Simulation summary

We ran PET-OMat-S (machine-learned potential) on CdSn3O4 (Pm-3m) and found that its frequency of the lowest Γ-point optical mode (negative values denote imaginary frequencies) is -289.8 cm-1. We ran GGA-PBE on Hf₄Pt₇Ge₆ (Im3̄m) (constrained to the Hf₄Co₇Ge₆ lattice) and found that its calculated band gap is 0.00 eV. We ran LAK on FePtCo6 (P4/mmm) and found that its calculated band gap is 0.00 eV. When Zn₂GeO₃ (P3m1) is calculated with LDA (VWN), the CBM effective mass is 0.27 m_0. When Ba₂SbNbO₆ (P4/mmm) is calculated with GGA-PBEsol, the ρ_calc is 6.574 g/cm^3, the mean distance to the closest neighbouring atom is 2.220 Å, the a-axis length is 4.188 Å, the c is 8.427 Å and the average distance from the Sb site to its 6 nearest neighbors is 2.155 Å. We ran r²SCAN on GaSbPAs (R3m) (on the lattice of GaAlPAs) and found that its mean distance to the closest neighbouring atom is 2.572 Å and its average distance from the Sb site to its 4 nearest neighbors is 2.783 Å. When HgCdTe₂ (R3m) is calculated with Stillinger-Weber (force field), the B_0 is 42 GPa. We ran GGA-PBEsol on Pt₂Ni₂GeSi₃ (Pm) (under uniaxial strain of +1.5% in the [010] direction) and found that its mean density of states in a window of roughly ±0.2 eV centred on E_F is 0.238 states/eV per atom, its energy difference ΔE with respect to the unstrained lattice is 1.317 meV atom⁻¹ and its σ (uniaxial, tension positive) is 2.072 GPa. When vacancy-ordered double perovskite cesium hexachloroplatinate (Fm3̄m) (under uniaxial strain of -0.5% in the [111] direction) is calculated with LDA, the harmonic average of the effective mass of holes over crystal directions is 3.228 m_0. We ran SevenNet-0 (machine-learned potential) on InFeO₃ (Pm3̄m) and found that its frequency of the lowest Γ-point optical mode (negative values denote imaginary frequencies) is -214.2 cm-1. When YScAl₂P₄ (R3̄m) is calculated with GGA-PBE, the mean density of states in a window of roughly ±0.4 eV centred on E_F is 0.221 states/eV per atom. When LiBiI₄ (Imma) (under biaxial strain of -1% in the (001) plane) is calculated with PBE+D3(BJ), the calculated E_g (direct) is 1.846 eV. When Mo₆PtAl (Pm3̄) is calculated with SevenNet-0 (machine-learned potential), the frequency of the lowest Γ-point optical mode (negative values denote imaginary frequencies) is 110.3 cm-1. We ran PBE+D3(BJ) on Sb3As5O12 (P1) and found that its volume is 16.3 Å³ per atom. When a free-standing 2D crystal of CoPd₅Cl₂ is calculated with PET-OMat-S (machine-learned potential), the formation energy per atom is -0.11 eV per atom. When Pb₂BiNbO₆ (Amm2) (constrained to the Ba₂BiNbO₆ lattice) is calculated with HSE06@PBE, the calculated E_g (direct) is 2.723 eV.